the gas-phase dissociative electron attachment e⁻ + Cu(acac)(C2Me2) → Cu(C2Me2) + acac⁻ (C2Me2: 2-butyne, acac: acetylacetonato) was studied in B2GP-PLYP-D3(BJ)//ωB97X-D3(BJ) (remark: not checked against measurements), where its thermochemical threshold energy at 0 K equals 2.03 eV.